Simulation summary

At the LAK level, orthorhombic NiGe (Pnma) (-3% biaxial strain parallel to (001), zero out-of-plane strain) shows a density of states within about 0.2 eV of the Fermi level of 0.289 states/eV per atom.
At the HSE06 level, B3 BeS (biaxially strained by -1.5% in the (001) plane) shows a calculated smallest direct gap of 6.883 eV.
At the PBEsol level, Ba3SrC8 (C2) (remark: without LO-TO splitting) shows a highest zone-center phonon frequency of 1861 cm-1.
At the HSE12+SOC level, PbGeSi (C2/m) shows a calculated band gap of 0.00 eV.